otherwise H-covered Si(001)-2×1, band of the bend of SiH bonded to Ge and two Si (2 modes per cell) at the reacting site after the step Cl* + H* → HCl(g) (with one atom from each of two neighbouring top atoms that aren't dimerised (SiH-Cl and GeH-H); each site atom also has an outer H), 2.4 nm² cell
functional: r2SCAN+rVV10
remark: the product may have lower forms
harmonic wavenumber of the band's lowest mode: 611 cm-1
harmonic wavenumber of the band's highest mode: 625 cm-1